First-principles data

single layer of SnS-type GeSe, at +4% strain along the zigzag axis with the other axis held, in a form with no polar shift, on the polar form's lattice
functional: r²SCAN
remark: not checked against measurements
E$_{tot}$ w.r.t. the polar form: 704.06 meV per 4-atom cell